With DFT (r2SCAN), we obtain for In6S7 (P21/m) a mean on site force constant (In) of 100 N/m and a mean on site force constant (S) of 101 N/m.
Calculations on Rb2LiVO4 (Cmc21) with DFT (r2SCAN) yield a mean on site force constant (Rb) of 37 N/m, a mean on site force constant (Li) of 87 N/m, a mean on site force constant (V) of 834 N/m and a mean on site force constant (O) of 224 N/m.